Computed values

| Compound | Space group | Case | experiment | Functional | Remark | Result |
|---|---|---|---|---|---|---|
| ScMnNi4 | F-43m | - | - | r2SCAN | - | unit-cell parameter a 6.729 Å; density 7.296 g cm⁻³; mean distance to the closest neighbouring atom 2.508 Å |
| Rb2Li2CaZnSe4 | C222 | +3.38% shear strain between [010] and [001] | - | PBEsol+D3(BJ) | - | strain energy 0.995 meV/atom; τ 0.380 GPa |
| C3 Cr2 Ta2 | #12 | - | - | r2SCAN | - | ΔH$_{f}$ -0.42 eV atom⁻¹ |
| Gd2 In1 La1 | #123 | - | - | MACE-MPA-0 (machine-learned potential) | not the ground state | bulk modulus K 46 GPa |
| K3As | P63/mmc | - | - | GW (G0W0 from PBE) | - | calculated direct band gap 0.503 eV |
| Be2 Mg1 S4 Zn1 | #111 | under biaxial strain of +2% in the (001) plane | - | r2SCAN | - | mean atomic volume 17.9 Å³ per atom |
| ZrVI6 | P-31m | - | - | rVV10 | not the ground state | net magnetic moment μ 0.38 μB/atom |
| Ir2 O8 Ru1 V1 | #71 | - | - | TM | doubtful: it includes the strain energy of another functional's geometry | ΔH$_{f}$ -1.27 eV atom⁻¹ |
| Ti3Co | P63/mmc | on the lattice of Ti3Ga | - | PBEsol | - | density of electronic states g(E) within roughly 0.2 eV on either side of the Fermi level 1.773 states/eV per atom |
| Pt10SnGe | P-1 | - | - | HSE06 | - | mean atomic volume 15.5 Å³ per atom |
| Al3As2Sb | I-4m2 | at 4 GPa | - | PBEsol | without LO-TO splitting | highest phonon wavenumber at q = 0 (without LO–TO splitting) 385 1/cm |
| Al4 As7 Ga3 | #119 | - | - | PET-MAD-S 1.6+D3(BJ) (machine-learned potential) | - | stiffness matrix element C44 52.81 GPa; polycrystalline Poisson's ratio ν (Hill average) 0.253; empirically predicted hardness H$_{V}$ 6.094 GPa; longitudinal sound speed in the polycrystalline material 5.251 km s⁻¹; shear sound speed (polycrystalline) 3.018 km s⁻¹; θ$_{D}$ from the mean sound velocity 353.4 K |
| As4 Cd1 Mg1 Si2 | #82 | uniaxial strain ε = +1.2% along [110] | - | rev-vdW-DF2 | - | calculated bandgap energy 1.03 eV |
| Ga3 Hf2 Zr1 | #65 | under biaxial strain of +2.25% in the (001) plane | - | r2SCAN | without LO-TO splitting | highest phonon wavenumber at q = 0 (without LO–TO splitting) 215 1/cm |
| Br2 H4 Ni1 O2 | #12 | - | - | PBEsol | - | calculated bandgap energy 0.76 eV |
| B2 CoFe | - | - | a = 2.86 Å (wairauite), density = 8.2 g/cm³ (wairauite) | r2SCAN | - | unit-cell parameter a 2.838 Å; density 8.339 g cm⁻³; mean distance to the closest neighbouring atom 2.458 Å; minimum distance from Fe to its nearest neighbors 2.458 Å; maximum first-shell Fe–neighbour separation r$_{max}$ 2.458 Å |
| Au3 K1 Na2 P1 Sb1 | #160 | - | - | PBEsol | without LO-TO splitting | highest phonon wavenumber at q = 0 (without LO–TO splitting) 329 1/cm |
| LaSc2InN | P4/mmm | - | - | r2SCAN | - | mean atomic volume 21.2 Å³ per atom |
| Ir1 Mo1 O6 Ru1 | #156 | under biaxial strain of -1% in the (0001) plane | - | r2SCAN | without LO-TO splitting | highest phonon wavenumber at q = 0 (without LO–TO splitting) 622 1/cm |
| C2 O2 Rb1 | #12 | - | - | LDA | doubtful: it relaxed to a cell whose proportions differ from the given one's by over 8% | ΔH$_{f}$ -1.15 eV atom⁻¹ |
| Li2TiF6 | P-31m | on the lattice of Li2HfF6 | - | GW (G0W0 from HSE06) | - | calculated bandgap energy 9.52 eV |
| Mg2SiTe4 | I-42m | - | - | r2SCAN+D4 | - | lowest q = 0 optical phonon frequency ν$_{opt}$ (minus sign if imaginary) 47.84 1/cm; one-third of the trace of the high-frequency dielectric tensor 5.818; mean long-wavelength refractive index 2.412; optical anisotropy Δn (n$_{e}$ − n$_{o}$) 0.006 |
| Ba2 Ga1 O6 Ta1 | #123 | - | - | SCAN | doubtful: it includes the strain energy of another functional's geometry | ΔH$_{f}$ -3.02 eV atom⁻¹ |
| Cu4 Hf1 Mg1 | #216 | - | - | optPBE-vdW | - | density of electronic states g(E) within roughly 0.2 eV on either side of the Fermi level 0.373 states/eV per atom; VRH shear modulus G 54.83 GPa; Young's modulus (Voigt–Reuss–Hill average) 142.0 GPa; stiffness matrix element C11 172.9 GPa; stiffness matrix element C12 86.93 GPa; stiffness matrix element C44 64.50 GPa |